DFT results

[HSE06 + spin-orbit coupling] ScAgS2 (P-3m1), positive charge carriers (holes): maximum power factor per unit relaxation time (PF/τ) at 300 K = 40 ×10¹⁰ W/(m K² s), maximum power factor per unit relaxation time (PF/τ) at 600 K = 100 ×10¹⁰ W/(m K² s), maximum power factor per unit relaxation time (PF/τ) at 900 K = 150 ×10¹⁰ W/(m K² s)
[HSE06 + spin-orbit coupling] C16H11Cl4CsO6 (P-1), positive charge carriers (holes) (remark: The holes are so heavy that they may hop rather than move in bands, which the calculation assumes): maximum power factor per unit relaxation time (PF/τ) at 300 K = 8.3 ×10¹⁰ W/(m K² s), maximum power factor per unit relaxation time (PF/τ) at 600 K = 9.4 ×10¹⁰ W/(m K² s), maximum power factor per unit relaxation time (PF/τ) at 900 K = 8.5 ×10¹⁰ W/(m K² s)
[HSE06 + spin-orbit coupling] SnRb2O2 (P212121), positive charge carriers (holes): maximum power factor per unit relaxation time (PF/τ) at 300 K = 4.6 ×10¹⁰ W/(m K² s), maximum power factor per unit relaxation time (PF/τ) at 600 K = 9.7 ×10¹⁰ W/(m K² s), maximum power factor per unit relaxation time (PF/τ) at 900 K = 13 ×10¹⁰ W/(m K² s)
[r2SCAN + spin-orbit coupling] Sc4Y3LaO12 (Pm), positive charge carriers (holes): maximum power factor per unit relaxation time (PF/τ) at 300 K = 10 ×10¹⁰ W/(m K² s), maximum power factor per unit relaxation time (PF/τ) at 600 K = 17 ×10¹⁰ W/(m K² s), maximum power factor per unit relaxation time (PF/τ) at 900 K = 19 ×10¹⁰ W/(m K² s)
[r2SCAN + spin-orbit coupling] AlSr2O3F (P4/nmm), negative charge carriers (e⁻): maximum S²σ/τ at 300 K for abs(S) ≥ 100 μV/K = 3.1 ×10¹⁰ W/(m K² s), maximum S²σ/τ at 600 K for abs(S) ≥ 100 μV/K = 11 ×10¹⁰ W/(m K² s)
[HSE06 + spin-orbit coupling] wurtzite cadmium selenide (P63mc), negative charge carriers (e⁻): maximum power factor per unit relaxation time (PF/τ) at 300 K = 1.3 ×10¹⁰ W/(m K² s), maximum power factor per unit relaxation time (PF/τ) at 600 K = 3.7 ×10¹⁰ W/(m K² s), maximum power factor per unit relaxation time (PF/τ) at 900 K = 6.6 ×10¹⁰ W/(m K² s)
[HSE06 + spin-orbit coupling] SrCd2Sb2 (P-3m1), electrons: maximum power factor per unit relaxation time (PF/τ) at 300 K = 6.8 ×10¹⁰ W/(m K² s), maximum power factor per unit relaxation time (PF/τ) at 600 K = 24 ×10¹⁰ W/(m K² s), maximum power factor per unit relaxation time (PF/τ) at 900 K = 46 ×10¹⁰ W/(m K² s)
[HSE06 + spin-orbit coupling] CH3CsN2O (P212121), holes (remark: The holes are so heavy that they may hop rather than move in bands, which the calculation assumes): maximum power factor per unit relaxation time (PF/τ) at 300 K = 5.2 ×10¹⁰ W/(m K² s), maximum power factor per unit relaxation time (PF/τ) at 600 K = 5.7 ×10¹⁰ W/(m K² s), maximum power factor per unit relaxation time (PF/τ) at 900 K = 4.7 ×10¹⁰ W/(m K² s)
[HSE06 + spin-orbit coupling] Bi2O3 (bismuth oxide) (Pbcn), positive charge carriers (holes): maximum power factor per unit relaxation time (PF/τ) at 300 K = 13 ×10¹⁰ W/(m K² s), maximum power factor per unit relaxation time (PF/τ) at 600 K = 24 ×10¹⁰ W/(m K² s), maximum power factor per unit relaxation time (PF/τ) at 900 K = 30 ×10¹⁰ W/(m K² s)
[r2SCAN + spin-orbit coupling] Mg7Si8O24 (C2/m), positive charge carriers (holes) (remark: The holes are so heavy that they may hop rather than move in bands, which the calculation assumes): maximum power factor per unit relaxation time (PF/τ) at 300 K = 0.11 ×10¹⁰ W/(m K² s), maximum power factor per unit relaxation time (PF/τ) at 600 K = 0.054 ×10¹⁰ W/(m K² s), maximum power factor per unit relaxation time (PF/τ) at 900 K = 0.037 ×10¹⁰ W/(m K² s)
[HSE06 + spin-orbit coupling] BaYZn3GaO7 (P63mc), electrons: maximum power factor per unit relaxation time (PF/τ) at 300 K = 2.4 ×10¹⁰ W/(m K² s), maximum power factor per unit relaxation time (PF/τ) at 600 K = 6.6 ×10¹⁰ W/(m K² s), maximum power factor per unit relaxation time (PF/τ) at 900 K = 12 ×10¹⁰ W/(m K² s)
[HSE06 + spin-orbit coupling] Ag3PSe4 (Pmn21), negative charge carriers (e⁻): maximum S²σ/τ at 300 K for abs(S) ≥ 100 μV/K = 1.7 ×10¹⁰ W/(m K² s), maximum S²σ/τ at 600 K for abs(S) ≥ 100 μV/K = 4.8 ×10¹⁰ W/(m K² s), maximum S²σ/τ at 900 K for abs(S) ≥ 100 μV/K = 18 ×10¹⁰ W/(m K² s)